DFT results

Calculations on the reaction In* + 3 F* + pyridine(g) → In vacancy + InF3(py)(g) (py = pyridine) at a top In atom (originally bonded to 6 F) on (011̄2) InF₃ surface (simulation cell with a 1.17 nm² cross-section parallel to the surface) with ωB97M-V//r2SCAN+rVV10 (remark: not checked against measurements) yield an energy of the overall reaction per atom removed of 3.24 eV. With HSE06-D3(BJ)//r2SCAN+rVV10, we obtain for the reaction Hf* + 4 F* + 2 SiI4(g) → Hf vacancy + HfF2I2(g) + 2 SiFI3(g) at a top Hf atom (originally bonded to 6 F) on (100) HfF₄ surface (simulation cell with a 1.52 nm² cross-section parallel to the surface) (remark: r2SCAN+rVV10 missed its lab check on which materials etch) an energy of the overall reaction per atom removed of 2.93 eV. With HSE06-D3(BJ)//r2SCAN+rVV10, we obtain for the reaction Cu* + CH3COOH(g) → Cu vacancy holding 1 H + Cu(CH3COO)(g) at a top Cu atom (originally bonded to 1 O) on bare (111) facet of Cu₂O (simulation cell with a 1.24 nm² cross-section parallel to the surface) (remark: r2SCAN+rVV10 missed its lab check on which materials etch; its electronic state is in doubt) an energy of the overall reaction per atom removed of 3.08 eV. With r2SCAN+rVV10, we obtain for the etch reaction MnCl2(s) + 2 PMe3(g) → MnCl2(PMe3)2(g) of bulk MnCl2 (space group R-3m) an energy of the overall reaction per atom removed of 0.03 eV.